{"compound": "Sn3Ge3As8", "space_group": "R-3m", "method": "PBE", "density [g/cm³]": 5.465, "mean distance to the nearest neighbour [Å]": 2.603, "lattice constant a [Å]": 8.078, "lattice constant c [Å]": 18.93, "mean distance from the As site to its first shell of neighbours [Å]": 2.689}
{"compound": "Mg2SiO4", "space_group": "C2/m", "system": "at 7.5 GPa", "method": "r²SCAN", "density [g/cm³]": 3.341, "mean distance to the nearest neighbour [Å]": 1.752, "shortest distance from Mg to another atom [Å]": 1.978, "observed": "Mg2SiO4 (olivine, Pnma) at ambient pressure: density = 3.22 g/cm³"}
{"compound": "La2AuAlSe5", "space_group": "P3m1", "method": "rev-vdW-DF2", "density [g/cm³]": 6.010, "mean distance to the nearest neighbour [Å]": 2.753, "lattice constant a [Å]": 4.272, "lattice constant c [Å]": 15.67, "mean distance from the La site to its 6 nearest neighbours [Å]": 3.021}
{"compound": "NiAs-type CrSb", "space_group": "P6_3/mmc", "method": "PBE", "density [g/cm³]": 7.089, "mean distance to the nearest neighbour [Å]": 2.737, "lattice constant a [Å]": 4.006, "lattice constant c [Å]": 5.857, "mean distance from the Sb site to its 6 nearest neighbours [Å]": 2.737, "observed": "density = 7.11 g/cm³ (hexagonal, 298 K), a = 4.11 Å (NiAs type)"}
{"compound": "HfZrVN3", "space_group": "P3m1", "method": "PBE", "remark": "doubtful", "density [g/cm³]": 9.198, "mean distance to the nearest neighbour [Å]": 2.192, "lattice constant a [Å]": 3.166, "lattice constant c [Å]": 7.545, "mean distance from the V site to its 6 nearest neighbours [Å]": 2.158}
{"compound": "YNiCu", "space_group": "Imma", "method": "PBE", "density [g/cm³]": 7.158, "mean distance to the nearest neighbour [Å]": 2.723, "lattice constant b [Å]": 5.246, "lattice constant c [Å]": 7.289, "mean distance from the Ni site to its 6 nearest neighbours [Å]": 2.598}
{"compound": "TiSiC2", "space_group": "P3m1", "method": "PBEsol", "density [g/cm³]": 3.572, "mean distance to the nearest neighbour [Å]": 1.937, "lattice constant a [Å]": 3.187, "lattice constant c [Å]": 15.85, "mean distance from the Ti site to its 4 nearest neighbours [Å]": 2.003}
{"compound": "Si3Ge5", "space_group": "P-43m", "method": "PBEsol", "density [g/cm³]": 4.296, "mean distance to the nearest neighbour [Å]": 2.408, "lattice constant a [Å]": 5.571, "mean distance from the Ge site to its 4 nearest neighbours [Å]": 2.418}